Calculated properties

We ran an optimally tuned hybrid (PBE-based) on Cs2TlAgF6 (Fm-3m) and found that its tuned share of exact exchange at short range is 39.9 % and its spread of the Wannier function that it's tuned on is 5.81 Å².

When MnGaB (Cmmm) is calculated with r2SCAN, the formation energy is -0.23 eV/atom.

We ran r2SCAN on the (111) surface plane of epsilon-FeSi (P213) and found that its surface energy is 2.25 J/m2.

We ran r2SCAN on CuGeAsSe (R3m) and found that its volume is 21.7 Å³/atom.